compound, symmetry, functional, static k value
Y3LaO4I4, "I4mm, tetragonal", PBE+D3(BJ), 14
Y2ScAlO6, R3, DFT (PBEsol), 17
Mg3CaF8, "Pm-3m, cubic", DFT (PBE), 13